DFT results

* Sn3CoIr2Sc3 in P-62m, neutral tin antisite on the iridium site (SnIr), simulation box of 27 atoms: r2SCAN+rVV10 spin polarisation near the Fermi level 0.12 %, net spin moment of the cell 0.976 μB, largest spin moment on one atom 0.890 μB